First-principles data

We ran HSE06 on r2SCAN geometries on a Ga atom (bonded to 4 O; 3.26 Å from the defect) at an O vacancy (charge +2; the missing O was bonded to 1 Ga and 2 Zn; nearest metals Ga at 2.3 Å, Zn at 2.9 Å, Ga at 2.9 Å, Zn at 2.9 Å and Ga at 3.3 Å) in amorphous Ga-Zn oxide (Ga:Zn = 5:1) (remark: such values missed their lab check; a learned potential made the glass; the sign means little, as η is near 1) and found that its ⁷¹Ga C_Q is -16.0 MHz.
When a Ga atom (bonded to 4 O; 3.74 Å from the defect) at an O vacancy holding one H (charge -1; as H on metal; the missing O was bonded to 1 In and 3 Zn; nearest metals In at 1.4 Å, Zn at 2.2 Å, Zn at 2.4 Å, Zn at 3.0 Å and In at 3.2 Å) in amorphous InGaZnO4 (a-InGaZnO4) is calculated with r2SCAN meta-GGA (remark: such values missed their lab check; a learned potential made the glass; metals trap two of the electrons, and in HSE06 such forms are almost never as stable as charge +1; includes a lasting rearrangement of the glass), the ⁷¹Ga C_Q is -21.5 MHz and the asymmetry ηQ of the quadrupole coupling tensor is 0.59.